Computed values

- MgSb2F8 (C2/m), sheet, 1 layer: N12-SX computed Eg^dir 6.573 eV